Q: What does PBEsol give for TiRu3Al2 (#164)?
A: The DOS within ~0.2 eV of E_F is 0.610 states/eV per atom, the isotropic shear modulus μ (Hill approximation) is 111.7 GPa, the VRH-averaged elastic modulus E is 287.7 GPa, the elastic modulus C11 is 379.3 GPa, the elastic modulus C12 is 150.2 GPa and the elastic modulus C13 is 145.1 GPa.

Task: estimate the LDA result for the (10-10) surface of NbAu2 (P6/mmm) (12.0 Å film).
Answer: DOS within ~0.2 eV of E_F 0.880 states/eV per atom

Task: estimate the HISS result for a film with its surfaces parallel to the (110) planes of TiPt (thickness t ≈ 8 Å).
Answer: DOS within ~0.2 eV of E_F 0.395 states/eV per atom

Task: estimate the r2SCAN result for a film with its surfaces parallel to the (11-20) planes of TiV2C2 (thickness ≈ 7 Å, indices referred to the ordered cell, Cr substituted for the outermost Ti).
Answer: DOS within ~0.2 eV of E_F 0.525 states/eV per atom, spin polarization near the Fermi level 5.17 % and maximum site-projected spin moment 2.162 μ_B

Task: estimate the LDA result for the (100) surface plane of TiTaSi (#129) (10.7 Å thick layer).
Answer: DOS within ~0.2 eV of E_F 0.840 states/eV per atom

Task: estimate the r2SCAN+D3(BJ) result for an isolated sheet of Zr2SSeTe2 (#6) (3-layer).
Answer: DOS within ~0.2 eV of E_F 0.112 states/eV per atom

Task: estimate the HSE06 result for the (10-10) surface plane of La3Pt2NiSn3 (#189) (6.6 Å thick layer).
Answer: DOS within ~0.2 eV of E_F 0.624 states/eV per atom

Task: estimate the r2SCAN+SOC result for the (100) surface plane of TaNb2W2Mo (#65) (9.6 Å thick layer).
Answer: DOS within ~0.2 eV of E_F 1.108 states/eV per atom

Q: What does r2SCAN give for the (0001) surface of Ti2Pt3Zn2 (R-3m) (19.9 Å film)?
A: The DOS within ~0.2 eV of E_F is 0.423 states/eV per atom.

Task: estimate the TASK result for Fe2Pd3Au (#123).
Answer: DOS within ~0.2 eV of E_F 0.669 states/eV per atom, spin polarization near the Fermi level -65.69 % and maximum site-projected spin moment 3.408 μ_B

Q: What does PBEsol give for Ni3CuAl2 (P4/mmm)?
A: The DOS within ~0.2 eV of E_F is 0.502 states/eV per atom.

Q: What does WC give for a (001) film of Fe4Zn3 (about 10 Å thick ({100} on the underlying cubic axes), with Hg for the outermost Zn)?
A: The DOS within ~0.2 eV of E_F is 0.954 states/eV per atom, the spin polarization near the Fermi level is -20.92 % and the maximum site-projected spin moment is 2.306 μ_B.

Q: What does r2SCAN give for the (110) surface plane of Ti3GeC (#63) (12.1 Å thick layer)?
A: The DOS within ~0.2 eV of E_F is 0.730 states/eV per atom.

Q: What does PBEsol give for the (010) surface plane of NiAgIn2 (#44) (10.8 Å thick layer) (remark: doubtful: the cell's symmetry or starting geometry may have kept it from a lower structure)?
A: The DOS within ~0.2 eV of E_F is 0.434 states/eV per atom.

Q: What does r2SCAN give for Cr4InAlC2 (P-6m2)?
A: The DOS within ~0.2 eV of E_F is 0.753 states/eV per atom.

Task: estimate the LDA result for the (101) surface plane of Ti3Fe2Ga (#123) (8.3 Å thick layer).
Answer: DOS within ~0.2 eV of E_F 0.855 states/eV per atom